{"formula": "Pd4Au7", "sg": "P-1", "xc": "DFT (r2SCAN)", "states at Fermi level with spin-orbit coupling [per eV per atom]": 0.30}
{"formula": "Co7Pt6", "sg": "R-3m", "xc": "DFT (r2SCAN)", "states at Fermi level with spin-orbit coupling [per eV per atom]": 0.75, "cohesive energy with spin-orbit coupling [eV/atom]": 4.95}
{"formula": "Ca5GaBi6", "sg": "C2/m", "xc": "r2SCAN+rVV10", "states at Fermi level with spin-orbit coupling [per eV per atom]": 0.41}
{"formula": "RhSn4Zn", "sg": "No. 140", "xc": "DFT (r2SCAN)", "states at Fermi level with spin-orbit coupling [per eV per atom]": 0.51}
{"formula": "Au4Cd2Ce", "sg": "No. 139", "xc": "DFT (r2SCAN)", "states at Fermi level with spin-orbit coupling [per eV per atom]": 0.46}
{"formula": "CuSn2Ta", "sg": "No. 129", "xc": "DFT (r2SCAN)", "states at Fermi level with spin-orbit coupling [per eV per atom]": 0.26}
{"formula": "LaW2Ge2C", "sg": "P4/mmm", "xc": "DFT (r2SCAN)", "states at Fermi level with spin-orbit coupling [per eV per atom]": 0.37}
{"formula": "AgAu4Mg3", "sg": "No. 123", "xc": "DFT (r2SCAN)", "states at Fermi level with spin-orbit coupling [per eV per atom]": 0.26}
{"formula": "Ag4Ca2InSn3", "sg": "No. 115", "xc": "DFT (r2SCAN)", "states at Fermi level with spin-orbit coupling [per eV per atom]": 0.42}
{"formula": "GePtPu", "sg": "No. 44", "xc": "DFT (r2SCAN)", "states at Fermi level with spin-orbit coupling [per eV per atom]": 0.81}
{"formula": "MnRuTa2", "sg": "No. 123", "xc": "DFT (r2SCAN)", "states at Fermi level with spin-orbit coupling [per eV per atom]": 0.46, "cohesive energy with spin-orbit coupling [eV/atom]": 6.37}
{"formula": "B2CuIr5Mg2", "sg": "No. 127", "xc": "DFT (r2SCAN)", "states at Fermi level with spin-orbit coupling [per eV per atom]": 0.46, "cohesive energy with spin-orbit coupling [eV/atom]": 5.56}
{"formula": "ordered LaNi2Sn1.5Ge0.5", "sg": "No. 115", "xc": "DFT (r2SCAN)", "states at Fermi level with spin-orbit coupling [per eV per atom]": 0.65}
{"formula": "AlAu2Cu", "sg": "No. 8", "xc": "DFT (r2SCAN)", "states at Fermi level with spin-orbit coupling [per eV per atom]": 0.25}
{"formula": "Ni2PuSi2", "sg": "No. 139", "xc": "DFT (r2SCAN)", "states at Fermi level with spin-orbit coupling [per eV per atom]": 1.09}
{"formula": "BaPtBiSb", "sg": "Cmcm", "xc": "r2SCAN+rVV10", "states at Fermi level with spin-orbit coupling [per eV per atom]": 0.31}
{"formula": "Cr2Ir2Ni5", "sg": "No. 2", "xc": "DFT (r2SCAN)", "states at Fermi level with spin-orbit coupling [per eV per atom]": 1.01, "cohesive energy with spin-orbit coupling [eV/atom]": 4.76}
{"formula": "IrLa2Zn2", "sg": "No. 12", "xc": "DFT (r2SCAN)", "states at Fermi level with spin-orbit coupling [per eV per atom]": 0.70, "cohesive energy with spin-orbit coupling [eV/atom]": 3.96}
{"formula": "HfTeTi2", "sg": "No. 62", "xc": "DFT (r2SCAN)", "states at Fermi level with spin-orbit coupling [per eV per atom]": 0.79}
{"formula": "IrLa2Sn4", "sg": "No. 38", "xc": "DFT (r2SCAN)", "states at Fermi level with spin-orbit coupling [per eV per atom]": 0.51}
{"formula": "Au2InTe4", "sg": "No. 141", "xc": "r2SCAN+rVV10", "states at Fermi level with spin-orbit coupling [per eV per atom]": 0.36}
{"formula": "PtRh4Y5", "sg": "No. 123", "xc": "DFT (r2SCAN)", "states at Fermi level with spin-orbit coupling [per eV per atom]": 0.49, "cohesive energy with spin-orbit coupling [eV/atom]": 5.60}
{"formula": "AsBa2GaSn", "sg": "No. 11", "xc": "r2SCAN+rVV10", "states at Fermi level with spin-orbit coupling [per eV per atom]": 0.03}
{"formula": "HfPZr2", "sg": "No. 63", "xc": "DFT (r2SCAN)", "states at Fermi level with spin-orbit coupling [per eV per atom]": 0.88, "cohesive energy with spin-orbit coupling [eV/atom]": 6.02}
{"formula": "Pd6AuH3", "sg": "P1", "xc": "DFT (r2SCAN)", "states at Fermi level with spin-orbit coupling [per eV per atom]": 0.30}
{"formula": "NiO8Ru2Tl", "sg": "No. 12", "xc": "r2SCAN+U", "states at Fermi level with spin-orbit coupling [per eV per atom]": 0.29}
{"formula": "Ce3InS8Tl3", "sg": "No. 166", "xc": "r2SCAN+rVV10", "states at Fermi level with spin-orbit coupling [per eV per atom]": 0.99}
{"formula": "BaAgZnSb2", "sg": "I-4m2", "xc": "r2SCAN+rVV10", "states at Fermi level with spin-orbit coupling [per eV per atom]": 0.33}
{"formula": "InLaPt2", "sg": "No. 38", "xc": "DFT (r2SCAN)", "states at Fermi level with spin-orbit coupling [per eV per atom]": 0.31}
{"formula": "PtRbS3U", "sg": "No. 63", "xc": "DFT (r2SCAN)", "states at Fermi level with spin-orbit coupling [per eV per atom]": 0.42}
{"formula": "TiIrPt2", "sg": "P4/mmm", "xc": "DFT (r2SCAN)", "states at Fermi level with spin-orbit coupling [per eV per atom]": 0.60, "cohesive energy with spin-orbit coupling [eV/atom]": 6.18}
{"formula": "FeRu2Ta3", "sg": "No. 123", "xc": "DFT (r2SCAN)", "states at Fermi level with spin-orbit coupling [per eV per atom]": 0.54, "cohesive energy with spin-orbit coupling [eV/atom]": 6.86}